Q: What does r2SCAN give for Cd2Cu2Ba2S5 (C2/m) (+2% axial strain in the [001] direction)?
A: The largest Cu–ligand distance in the first coordination shell is 2.306 Å and the mean lateral strain ε_lat is -0.455 %.